Formula  Space group  Case  Method  Result
Cs2Tl3Sb  C2/c  121Sb Mössbauer spectroscopy  r2SCAN meta-GGA  isomer shift against InSb (Sb) -0.82 mm/s; quadrupole coupling (Sb) 7.06 mm/s; field gradient Vzz (Sb) -16.1 ×10²¹ V/m²; field gradient's asymmetry (Sb) 0.82
GaNbO4  C2/m  -  r2SCAN meta-GGA  electron density of states mass 5.1 m_e; effective density of conduction states at 300 K 2.9e+20 per cm³; distance to the next conduction band 0.31 eV; hole mass 3.3 m_e; hole density of states mass 9.7 m_e; effective density of valence states at 300 K 7.6e+20 per cm³
Cs2CuBr2Cl2  Cmce  -  r2SCAN+rVV10  energy above hull 0.0 meV/atom; cohesive energy 3.18 eV/atom; density 4.06 g/cm³
Sc2NbZn  P4/mmm  -  r2SCAN meta-GGA  calculated band gap 0.00 eV